Computed values

According to MS-PBEl, tetragonal AgAuPtY [I-4m2, no. 119] has a DOS near EF (about ±0.2 eV) of 0.379 states/eV per atom and a mean Fermi velocity ⟨vF⟩ of 5.673 10⁵ m/s.
At the DFT-PBEsol level, AlP2 [P6/mmm] shows a DOS near EF (about ±0.2 eV) of 0.415 states/eV per atom and a mean Fermi velocity ⟨vF⟩ of 11.65 10⁵ m/s.
At the DFT-PBEsol level, tetragonal GaPdZr2 [P4/mmm, no. 123] shows a DOS near EF (about ±0.2 eV) of 0.685 states/eV per atom, a polycrystalline shear modulus in the Voigt-Reuss-Hill approximation of 49.55 GPa, a polycrystalline Young's modulus (Hill) of 132.0 GPa, an elastic stiffness coefficient c11 of 167.3 GPa, an elastic stiffness coefficient c12 of 93.87 GPa and an elastic stiffness coefficient c13 of 118.3 GPa.
At the LDA+U level, cubic FeBaO3 [Pm-3m, no. 221] (biaxially strained by -2.25% in the (001) plane, cell otherwise fixed) shows a DOS near EF (about ±0.2 eV) of 0.133 states/eV per atom, an electron spin polarization in an energy window around EF of 91.28 %, a largest on-site spin moment of 3.573 μB, an E_strain of 16.32 meV atom⁻¹ and an average in-plane stress (tensile positive) of -10.04 GPa.
According to WC, tetragonal HgZr5 [P4/mmm, no. 123] has a DOS near EF (about ±0.2 eV) of 1.189 states/eV per atom.
According to PBEsol+SOC, cubic CoMn2Ge [F-43m, no. 216] (uniaxial strain ε = -1.5% along [001]) (remark: doubtful) has a DOS near EF (about ±0.2 eV) of 1.068 states/eV per atom, a largest on-site spin moment of 3.127 μB and a largest single-atom μ_orb (magnitude) of 0.055 μB.
According to DFT-PBEsol, hexagonal Al2CuPtTi2 [P-6m2, no. 187] has a DOS near EF (about ±0.2 eV) of 0.825 states/eV per atom, a polycrystalline shear modulus in the Voigt-Reuss-Hill approximation of 60.73 GPa, a polycrystalline Young's modulus (Hill) of 160.8 GPa, an elastic stiffness coefficient c11 of 277.6 GPa, an elastic stiffness coefficient c12 of 120.2 GPa and an elastic stiffness coefficient c13 of 99.39 GPa.
At the DFT-HSE06 level, orthorhombic CuSrBaAs2 [Cmc2_1, no. 36] (+4.5% [001]/[010] shear strain) (remark: doubtful: this method may have relaxed the cell to another structure than the given one) shows a DOS near EF (about ±0.2 eV) of 0.503 states/eV per atom, an E_strain of 3.013 meV atom⁻¹ and a shear stress component of 0.722 GPa.
According to DFT-PBEsol, tetragonal AlInZr2 [P4/mmm, no. 123] (+1% isotropic strain within the (100) plane) has a DOS near EF (about ±0.2 eV) of 0.693 states/eV per atom, a mean Fermi velocity ⟨vF⟩ of 4.021 10⁵ m/s, an E_strain of 2.410 meV atom⁻¹ and an average in-plane stress (tensile positive) of 1.957 GPa.
At the DFT (LDA) level, RuIrGe2 [Pmc21] shows a DOS near EF (about ±0.2 eV) of 0.415 states/eV per atom.
According to DFT-r2SCAN, hexagonal SnRu [P6_3/mmc, no. 194] has a DOS near EF (about ±0.2 eV) of 0.695 states/eV per atom and a mean Fermi velocity ⟨vF⟩ of 5.202 10⁵ m/s.
According to DFT (LDA), trigonal Sn2SSe2Te [P3m1, no. 156] (remark: doubtful: it relaxed to a cell whose proportions differ from the given one's by over 8%) has a DOS near EF (about ±0.2 eV) of 0.304 states/eV per atom.
At the DFT-r2SCAN level, HfTiNS [R3m] shows a DOS near EF (about ±0.2 eV) of 0.619 states/eV per atom, a mean Fermi velocity ⟨vF⟩ of 4.051 10⁵ m/s, a free-carrier plasma energy averaged over all directions of 4.950 eV, a basal-plane Drude plasma energy ħω_p of 4.868 eV, a ħω_p,c of 5.111 eV and a directionally averaged resistivity–mean free path product of 9.537 10⁻¹⁶ Ω m².
At the DFT-PBEsol level, tetragonal AlRu3Ta2 [P4/mmm, no. 123] shows a DOS near EF (about ±0.2 eV) of 0.783 states/eV per atom, a polycrystalline shear modulus in the Voigt-Reuss-Hill approximation of 89.49 GPa, a polycrystalline Young's modulus (Hill) of 240.3 GPa, an elastic stiffness coefficient c11 of 325.8 GPa, an elastic stiffness coefficient c12 of 227.8 GPa and an elastic stiffness coefficient c13 of 200.1 GPa.
At the DFT (LDA) level, B2 RuTi [Pm-3m, no. 221] shows a DOS near EF (about ±0.2 eV) of 0.257 states/eV per atom and a mean Fermi velocity ⟨vF⟩ of 7.496 10⁵ m/s.
At the PBEsol+SOC level, rhombohedral Cu2LaSi [R-3m, no. 166] shows a DOS near EF (about ±0.2 eV) of 0.596 states/eV per atom.